DFT results

HCOOH on Cl-precovered Rh(111) (6.0 Cl/nm²), A = 1.01 nm² by rev-vdW-DF2 → minimum bond length from adsorbed-species oxygen to surface rhodium 2.16 angstrom, longest O-C bond length in the adsorbate 1.31 angstrom, C-H bond length of the adsorbed species 1.10 angstrom, O-H bond length of the adsorbed species 1.01 angstrom